Compound	Theory	Remark	Result
hexagonal GaN(10-10) covered by Pt(100)	r2SCAN+rVV10	this method failed a lab check: work of separation	work of interfacial separation 2.95 J/m²
Au(111) on a ζ-Fe2N-structured Mo2C(111) substrate	r2SCAN+rVV10	-	work of separation (WoS) 2.84 J/m²; adhesion work (no more than twice the surface energy of the metal) 2.45 J/m²; Young's contact angle 0 degrees; equilibrium interface separation deq 1.67 Å